Computed values

When a pair made of H at an interstitial site and Al incorporated on the Hf sublattice in ferroelectric orthorhombic hafnium oxide (most stable configuration of each charge state) is calculated with HSE06 (remark: not checked against measurements), the minimum principal component of the elastic dipole tensor for q = 0 (positive = expansive) is -9.3 eV, the second-largest principal component of the elastic dipole tensor for charge state 0 (positive if the defect expands the lattice) is -3.2 eV and the largest principal value of the elastic dipole tensor in charge state 0 (positive for lattice expansion) is 7.7 eV.
We ran r2SCAN on B on C's site next to a vacancy of C in 4H-SiC [P63mc] (in the lowest form on its migration path) (remark: a rival form or path lies close; not checked against measurements) and found that its algebraically smallest eigenvalue of P_ij, the elastic dipole tensor, in the +1 charge state with E_F at the valence-band edge (positive if the crystal expands) is 4.5 eV, its middle eigenvalue of the elastic dipole tensor, charge state +1, E_F at the valence band maximum (positive for lattice expansion) is 5.3 eV and its largest principal value of the elastic dipole tensor in charge state +1 with the Fermi level at the VBM (positive for lattice expansion) is 8.9 eV.
We ran DD-r2SCAN on a pair made of Cr at an interstitial site and a substitutional B impurity in silicon (most stable configuration of each charge state) and found that its algebraically smallest eigenvalue of P_ij, the elastic dipole tensor, in the +1 charge state with E_F at the valence-band edge (positive if the crystal expands) is -8.1 eV, its middle eigenvalue of the elastic dipole tensor, charge state +1, E_F at the valence band maximum (positive for lattice expansion) is -4.7 eV and its largest principal value of the elastic dipole tensor in charge state +1 with the Fermi level at the VBM (positive for lattice expansion) is -3.0 eV.
We ran r2SCAN on C on N's site next to O on N's site in wurtzite AlN [P63mc] (in its lowest form at each charge) (remark: the pair may not be bound; not checked against measurements) and found that its algebraically smallest eigenvalue of P_ij, the elastic dipole tensor, in the +2 charge state with E_F at the valence-band edge (positive if the crystal expands) is -2.5 eV, its middle eigenvalue of the elastic dipole tensor, charge state +2, E_F at the valence band maximum (positive for lattice expansion) is 3.2 eV and its largest principal value of the elastic dipole tensor in charge state +2 with the Fermi level at the VBM (positive for lattice expansion) is 14.5 eV.
We ran HSE06 on a pair made of F incorporated on the O sublattice and F incorporated on the O sublattice in α-alumina [R-3c] (most stable configuration of each charge state) (remark: not checked against measurements) and found that its minimum principal component of the elastic dipole tensor for q = 0 (positive = expansive) is 9.5 eV, its second-largest principal component of the elastic dipole tensor for charge state 0 (positive if the defect expands the lattice) is 17.4 eV and its largest principal value of the elastic dipole tensor in charge state 0 (positive for lattice expansion) is 25.0 eV.